Calculated properties

Q: What does PBEsol give for the (100) surface of LaSi2NbO8 in I-4m2 (3.4 Å film)?
A: The mean distance to the nearest neighbour is 1.732 Å, the distance between the film's outermost nuclei is 2.610 Å and the shortest distance between two atoms is 1.617 Å.